At the HSE level, Sm$_2$Rh$_6$BC [Fm$\bar{3}$m] (remark: doubtful: it includes the strain energy of another functional's geometry) shows an energy of mixing from SmRh3C and SmRh3B in the Pm-3m structure of -7.524 meV/atom.